Within HSE06, a substitutional cadmium impurity at the calcium site in orthorhombic CaTl$_{2}$O$_{4}$ [#63] (1 in every 6 substituted) is found to have a lattice constant a of 3.315 Å, a b of 11.02 Å, a lattice parameter c of 10.50 Å, a mean distance between the dopant and its 6 nearest neighbours of 2.415 Å and a relative change in volume per atom of -0.319 %.
Within r²SCAN, the (100) facet of tetragonal Mn$_{2}$Ga$_{5}$ [#127] (4.3 Å thick layer) is found to have a D(E) averaged from about 0.2 eV below to about 0.2 eV above E$_{F}$ of 0.511 states/eV per atom and a highest spin magnetic moment among all atomic sites of 3.838 μB.
Within r²SCAN, a substitutional fluorine impurity at the oxygen site in monoclinic NiC$_{4}$N$_{2}$H$_{8}$O$_{4}$ [#12] (1 in every 8 substituted) is found to have a calculated largest E$_{g}$ near the Fermi energy of 1.360 eV and a calculated energy gap between occupied and unoccupied states of 1.160 eV.
Within vdW-DF2, a nanosheet of orthorhombic BiSF [#62] (1L) is found to have a CBM depth below vacuum of 4.28 eV.